crystal, space group, theory, result
PtRh2, "Immm, No. 71", r²SCAN, reflectance at a wavelength of 450 nm 76 %; reflectance at a wavelength of 550 nm 81 %; reflectance at a wavelength of 633 nm 82 %; reflectance at a wavelength of 650 nm 82 %
AuNaCs2Br6, "I4/mmm, No. 139", r²SCAN+rVV10, average Cs Bader charge 0.87 e; average Na Bader charge 0.86 e; average Au Bader charge 0.60 e; average Br Bader charge -0.53 e
VBi6O12, "R-3, No. 148", r²SCAN, imaginary part of the dielectric constant due to interband transitions at 0.5 eV 3.5; imaginary part of the dielectric constant due to interband transitions at 0.75 eV 3.6; imaginary part of the dielectric constant due to interband transitions at 1 eV 2.4; imaginary part of the dielectric constant due to interband transitions at 1.25 eV 1.4; imaginary part of the dielectric constant due to interband transitions at 1.5 eV 1.5; imaginary part of the dielectric constant due to interband transitions at 2 eV 6.6
MgVPd4, P4/mmm, r²SCAN, ω_p 4.64 eV; rms electron group velocity at E_F 4.01 ×10⁵ m/s; ρλ 10.8 ×10⁻¹⁶ Ω m²; plasma frequency along the direction where it is lowest 2.67 eV; Drude plasma energy (maximum over directions) 5.37 eV; resistivity–mean free path product along the best axis 8.26 ×10⁻¹⁶ Ω m²
Ga3Au2Ba, "C2/m, No. 12", r²SCAN, V_zz at the Ba nucleus 3.37 ×10²¹ V/m²; (V_xx − V_yy)/V_zz at the Ba site 0.02; absolute value of the nuclear quadrupole coupling constant of barium 19.2 MHz; max. NQR freq. (Ba) 9.62 MHz
In2Cu2Pd2ZrHf, "P-4m2, No. 115", r²SCAN, V_zz at the Cu nucleus -0.43 ×10²¹ V/m²; (V_xx − V_yy)/V_zz at the Cu site 0.85; absolute value of the nuclear quadrupole coupling constant of copper 2.28 MHz; max. NQR freq. (Cu) 1.27 MHz
Mg2ScWO6, P1, r²SCAN+U, d_NN(W–O) 1.86 Å; d_NN(Mg–O) 2.01 Å; d_NN(Sc–O) 2.02 Å
SnAl2Ba3Si, "Imm2, No. 44", r²SCAN, unscreened Drude plasma energy 1.99 eV; lowest principal unscreened plasma frequency 0.60 eV; lowest plasmon energy 10.40 eV; total solar absorptance of an opaque surface 59 %; daylight transmission at 10 nm thickness 32 %; spectral extent of optical hyperbolicity 0.23 eV
NpCdLi2F8, "I-4, No. 82", r²SCAN shifted to the HSE06 gap, RI at 589 nm (polarization ⊥ c) 1.54; index of refraction along c at a wavelength of 589 nm 1.57
SnMoTi2, "Cmcm, No. 63", r²SCAN, reflectance at a wavelength of 450 nm 52 %; reflectance at a wavelength of 550 nm 54 %; reflectance at a wavelength of 633 nm 53 %; reflectance at a wavelength of 650 nm 52 %
Ag2MgCl5, C2/m, r²SCAN+rVV10, perceptual lightness L* 39; a* value -2; yellowness (b*) 14; colour coordinate C* (CIELAB) 14
Au11Sc3, "Immm, No. 71", r²SCAN, 3d orbital population per Sc atom (occupied states) 1.8; Sc 3d-band center vs. E_F (occupied states) -2.79 eV; 5d orbital population per Au atom (occupied states) 9.7; Au 5d-band center vs. E_F (occupied states) -4.65 eV